{"formula": "a Si vacancy near the interface of pseudomorphic Si0.5Ge0.5 on Si(001)", "case": "0.7 Å into the Si0.5Ge0.5 from interface 1, at a site bonded to 2 Ge + 2 Si", "xc": "HISS", "remark": "one site in one model; the same calculation in HSE06 missed its lab check", "0/-1 trap level above the Si0.5Ge0.5 valence band edge [eV]": 0.43, "-1/-2 trap level above the Si0.5Ge0.5 valence band edge [eV]": 0.81}